Computed values

compound & space group & system & functional & result \\
\hline
Au1 In2 Sn2 & No. 21 & - & r2SCAN+rVV10 & density of states within about 0.4 eV of the Fermi energy 0.373 states/eV per atom \\
C1 Mg2 O1 Sr1 & No. 156 & (11$\bar{2}$0) facet, 7.5 Å slab & vdW-DF-cx & calculated band-gap energy 0.00 eV \\
Al3 As1 Ga1 P3 & No. 160 & (11$\bar{2}$0) facet, 7.8 Å slab & PET-MAD-S 1.6+D3(BJ) (machine-learned potential) & surface energy 1.07 J m⁻² \\
NaBi & P4/mmm & (110) surface, 7.2 Å film & DFT (PBEsol) & density of states within about 0.2 eV of the Fermi energy 0.906 states/eV per atom \\
Co1 Ni2 Pd2 & No. 107 & - & EAM (force field) & atomic volume 12.7 Å3/atom \\
In1 O3 Sc1 & No. 161 & substitutional lead on the indium site (PbIn), site fraction 1/8 & hybrid DFT (HSE06) & calculated energy gap between occupied and unoccupied states 1.053 eV; total spin moment m$_s$ of the cell 1 μB; largest atomic spin magnetic moment 0.166 μB \\
LiSi2N3 & Cmc21 & (110) surface, 9.2 Å film & HSE06@PBE & conduction band minimum below the vacuum level 1.48 eV \\
Mg1 O3 Ti1 & - & (0001)-cut slab, about 9 Å thick, with silicon in place of the outermost titanium & LAK & calculated E$_g$^dir 4.014 eV \\